Zr<sub>3</sub>Ga<sub>2</sub>(100) (P4/mbm, tetragonal), 3.6 Å thick film
functional: r²SCAN
remark: doubtful: it includes the strain energy of another functional's geometry
surface energy γ: 2.17 J/m^2

HfZrCO(11-20) (R3m, rhombohedral), 6.5 Å thick film
functional: PBEsol
surface energy γ: 2.88 J/m^2

Bi-I(11-20), 9.2 Å thick film
functional: PBE
surface energy γ: 0.31 J/m^2
experimental value: Bi (phase not stated): mean surface energy = 0.501 J/m² (509 to 518 K)

AlSb (F-43m), (110) surface, 8.7 Å film
functional: RPBE+D3
remark: doubtful: it includes the strain energy of another functional's geometry
surface energy γ: 0.67 J/m^2

NaSbSeTe(11-20) (R3m, rhombohedral), 4.2 Å thick film
functional: MACE-MPA-0 (machine-learned potential)
surface energy γ: 0.17 J/m^2

TiMo(100) (Cmmm, orthorhombic), 9.4 Å thick film
functional: PBE
remark: doubtful: it includes the strain energy of another functional's geometry
surface energy γ: 2.43 J/m^2

HfZrO4 (P21/m), (010) surface, 3.6 Å film
functional: PBE
surface energy γ: 0.81 J/m^2

Ni<sub>2</sub>MnFe(110) (P4/mmm, tetragonal), 5.6 Å thick film
functional: LDA
remark: doubtful: it includes the strain energy of another functional's geometry
surface energy γ: 2.83 J/m^2

PtPb(10-10) (P6<sub>3</sub>/mmc, hexagonal), 11.2 Å thick film
functional: SevenNet-0 (machine-learned potential)
surface energy γ: 0.47 J/m^2

HfTi<sub>2</sub>(110) (C2/m, monoclinic), 8.6 Å thick film
functional: PET-OMat-S (machine-learned potential)
surface energy γ: 1.82 J/m^2

cubic K<sub>2</sub>SiF<sub>6</sub>(110) (Fm-3m, cubic), 8.6 Å thick film
functional: PBEsol
surface energy γ: 0.19 J/m^2

α-cristobalite SiO2 (P41212), (100) surface, 10.1 Å film
functional: r²SCAN
surface energy γ: 2.22 J/m^2
experimental value: SiO2 (amorphous): mean surface energy = 0.259 J/m² (296 K, surface in air, HF solution calorimetry)